{"compound": "Fe2Mn2Ni3Pd", "space_group": "P4mm, tetragonal", "system": "-0.75% strain applied along the [001] axis", "method": "PBEsol", "mean transverse strain [%]": 0.292}